DFT results

formula, symmetry, case, theory, remark, specific surface energy [J/m^2]
PtS(102), P42/mmc, -, r2SCAN meta-GGA, may be polar, 1.19
Ba2BiF2, I4/mmm, (103) surface, r2SCAN+rVV10, -, 0.55
P4O6Se(11-1), P21/c, -, r2SCAN+rVV10, -, 0.16
Ti4GeSi3(011), P21/m, -, r2SCAN meta-GGA, -, 1.88